Computed values

the reaction Co(CH3CH(CH3)NCHCNCH(CH3)CH3)* → Co* + CH3CH(CH3)NCHCNCH(CH3)CH3* on Co/Si-terminated CoSi(100) precovered with 12.8 Si per nm², 1.56 nm² cell | RPBE//rev-vdW-DF2 (remark: the surface itself rearranges; the layer rearranges into a higher form than its reference, and a lower one may exist; the path may rise further; only an estimate, as no saddle converged) | E_a,rev (from separately adsorbed products): 1.82 eV
breakup of surface-bound Ir(CH₂CHCH₂)₃ into adsorbed Ir(CH₂CHCH₂)₂ and CH₂CHCH₂ fragments on the (111) face of iridium already carrying 3.7 CH₃C per square nanometer, surface cell area 1.61 nm² | RPBE//rev-vdW-DF2 | E_a,rev (from separately adsorbed products): 3.05 eV | TS energy vs. gas-phase reactant: 2.36 eV
elementary step Si₃H₈* → SiH₃SiHSiH₃* + H* on tetragonal WSi₂(112) (Si termination) with CH₃ pre-adsorbed at 4.8 per nm², surface cell area 1.24 nm² | optB88-vdW//rev-vdW-DF2 (remark: the same calculation in rev-vdW-DF2 missed its lab check on clean surfaces' barriers; the layer rearranges into a higher form than its reference, and a lower one may exist; the barrier may be too high, as the path starts above the reactants' lowest state; the surface itself rearranges) | E_a,rev (from separately adsorbed products): 1.22 eV
reaction Al(CH3)3* → Al(CH3)2* + CH3* on Al-terminated γ-TiAl(110) precovered with 17.5 F per nm², surface cell area 1.37 nm² | rev-vdW-DF2 (remark: this method missed its lab check on clean surfaces' barriers; the surface itself rearranges; the layer rearranges into a lower form than its reference; the layer has a lower arrangement that the search missed; the barrier may be too high, as the path starts above the reactants' lowest state; the search may have missed a lower arrangement of the layer; may include a further rebuilding of the surface) | E_a,rev (from separately adsorbed products): 1.90 eV
dissociation of adsorbed SiH₂Cl₂ into adsorbed SiHCl₂ and H on the Br-covered, Si-terminated NbSi₂(101̄2) surface (6.5 Br nm⁻²), surface cell area 1.53 nm² | r2SCAN+rVV10//rev-vdW-DF2 (remark: the same calculation in rev-vdW-DF2 missed its lab check on clean surfaces' barriers; the surface itself rearranges; the layer rearranges into a higher form than its reference, and a lower one may exist) | E_a,rev (from separately adsorbed products): 0.89 eV | TS energy vs. gas-phase reactant: 0.95 eV
the reaction CH3CH2I* → C2H5* + I* on Mo(110) precovered with 10.7 CO per nm², 1.12 nm² cell | RPBE//rev-vdW-DF2 | E_a,rev (from separately adsorbed products): 1.07 eV | TS energy vs. gas-phase reactant: 2.73 eV | TS energy shift, covered minus clean surface, gas-referenced: 2.97 eV
SiH₄* → SiH₃* + H* on I-precovered, Si-terminated tetragonal MoSi₂(112) (6.5 I/nm²), surface cell area 1.24 nm² | optB88-vdW//rev-vdW-DF2 (remark: the same calculation in rev-vdW-DF2 missed its lab check on clean surfaces' barriers; the surface itself rearranges; the layer rearranges into a lower form than its reference; the layer has a lower arrangement that the search missed) | E_a,rev (from separately adsorbed products): 0.82 eV
the reaction SiHCl3* → SiHCl2* + Cl* on Ni/Si-terminated NiSi(111) precovered with 1.9 (Cp) per nm², 1.54 nm² cell | RPBE//rev-vdW-DF2 (remark: the surface itself rearranges; the layer rearranges into a higher form than its reference, and a lower one may exist; a lower path, on which other bonds change too, may exist; the saddle is mainly another motion than the bond's breaking) | E_a,rev (from separately adsorbed products): 2.81 eV | TS energy vs. gas-phase reactant: 1.69 eV
reaction Al(CH₃)₃* → Al(CH₃)₂* + CH₃* on the Al/Ni termination of NiAl(110) precovered by iPr-amd at 1.2 per nm², 1.64 nm² cell, iPr-amd: N,N'-diisopropylacetamidinate | rev-vdW-DF2 (remark: this method missed its lab check on clean surfaces' barriers; the saddle has no imaginary mode on a rigid slab) | E_a,rev (from separately adsorbed products): 0.50 eV
reaction Al(CH3)* → Al* + CH3* on Al-terminated Al3Ti(110) precovered with 5.7 Al(CH3) per nm², surface cell area 1.4 nm² | r2SCAN+rVV10//rev-vdW-DF2 (remark: the same calculation in rev-vdW-DF2 missed its lab check on clean surfaces' barriers; the layer rearranges into a lower form than its reference; the layer has a lower arrangement that the search missed; the barrier may be too high, as the path starts above the reactants' lowest state; the saddle has no imaginary mode on a rigid slab; the search may have missed a lower arrangement of the layer) | E_a,rev (from separately adsorbed products): 0.83 eV